Simulation summary

Re_i in amorphous W<sub>2</sub>N, geometry-optimized from the largest cavities, site average; PBEsol on r²SCAN geometries (remark: not checked against measurements; a learned potential made the glass; the glass settled further at some sites); heat of solution relative to bulk Re 0.75 eV
gas-phase dissociative electron attachment e⁻ + Ga(allyl)Me → Ga(allyl)⁻ (rearranged) + CH3; CCSD(T)//ωB97X-D3(BJ) (remark: not checked against measurements); 0 K thermochemical limit for the reaction 1.17 eV
dissociation of adsorbed CH<sub>3</sub>CH<sub>2</sub>CH<sub>3</sub> into CH<sub>3</sub>CHCH<sub>3</sub>* and H* on Al-terminated Al<sub>3</sub>Ti(110); rev-vdW-DF2 (remark: not checked against measurements); ΔE of reaction with adsorbates at infinite separation 0.55 eV
the reaction MoO2(NH2)Br* → MoO2(HBr)(NH)* on Mo/N-terminated β-Mo2N(001); harmonic transition-state theory on RPBE//rev-vdW-DF2 (remark: the program warned about an electronic state; only an estimate, as no saddle converged); log10(k<sub>1</sub>/s⁻¹), forward step, T = 200 °C -13.1; log10(k<sub>1</sub>/s⁻¹), forward step, T = 300 °C -8.2; log10(k<sub>1</sub>/s⁻¹), forward step, T = 400 °C -4.8; common logarithm of the rate constant of the back reaction in s⁻¹ at 300 °C 10.4
hydrogenated amorphous silicon, with 10% H (modelled as H12Si108), reaction Si-Si + NH3 → Si-NH2 + H-Si of one molecule with one Si-Si bond, at one 2.48 Å bond picked for a low transition state, with the attacked Si bonded to 1 H and 3 Si, and the leaving Si to 4 Si at angles of 101°, 118° and 126° to the bond; r²SCAN+rVV10 (remark: a learned potential made the glass; other bonds change too; some cells of the glass have a lower form); change in zero-point energy on forming the prereaction complex from the gas-phase molecule and the empty glass 0.12 eV
hydrolytic Si–O cleavage facilitated by aqueous F⁻ in a Si(OSiH<sub>3</sub>)<sub>2</sub>(OH)-OSiH<sub>3</sub> cluster representing SiO<sub>2</sub>, extra explicit waters: 3, etchant: 1 M, mechanism: associative, path: alternative to the lowest found; LC-ωPBE-D3(BJ)/SMD//B3LYP-D4 (remark: this method missed its lab check); Gibbs free energy barrier at 25 °C (largest rise from the reactants or any preceding minimum) 80.6 kJ mol⁻¹
orthorhombic Pca2₁ Hf<sub>0.5</sub>Zr<sub>0.5</sub>O<sub>2</sub>, (111)-oriented film at +1% epitaxial strain, biaxial, one Hf<sub>16</sub>Zr<sub>16</sub>O<sub>64</sub> special quasirandom structure, uniform switching through the t-phase; DFT (PBEsol) (remark: the same calculation in r2SCAN+rVV10 missed its lab check; real films switch at far lower fields); forward-switching intrinsic E<sub>c</sub>, from the steepest gradient of the energy–polarization path 13.5 MV/cm; intrinsic E<sub>c</sub> from the steepest slope of the path (backward) 13.3 MV/cm
Sb substituting for Si at the (211) twin boundary in C11b MoSi2, one solute atom per 0.85 nm²; DFT (r2SCAN) (remark: not checked against measurements); Δ(2γ_int) per solute atom in the Rice-Wang model, solute at its most stable site on either fracture surface (negative = embrittling) -2.02 eV; change in ideal work of separation per area, solute in its most stable free-surface site on either side -0.38 J m-2; solute segregation energy to the free surface of MoSi<sub>2</sub>, substitutional bulk reference, most favourable site on either fracture surface (negative favours segregation) -3.07 eV